Simulation summary

Crystal	Symmetry	System	Theory	Result
tetragonal ScFe4Si2 (scandium iron silicide)	P4_2/mnm, tetragonal	neutral missing Fe atom, 28-site supercell, all Δμ = 0 relative to the elemental phases	PBEsol	formation energy E_f 2.12 eV
rhombohedral FH3Mg8N4	R-3m, rhombohedral	-	LC-ωPBE	onset energy of strong light absorption (abs. coeff. 10/μm) 8.690 eV; optical reflectivity at a wavelength of 589 nm 6.995 %; real part of the complex refractive index at 589 nm 1.719; optical constant k at λ = 589 nm 0.000; real part of the complex refractive index at 193 nm 1.903; optical constant k at λ = 193 nm 0.000
tetragonal intermetallic IrAu8 (110) surface	I4/mmm, tetragonal	6.1 Å thin film	r2SCAN+SOC	work function Φ 5.13 eV
orthorhombic intermetallic Y4Zn3Al	Pmmm, orthorhombic	Y-site Zr (next to 2 Al and 6 Zn), 1 out of 16	HSE06	mean density of states in a window of roughly ±0.4 eV centred on EF 0.562 states/eV per atom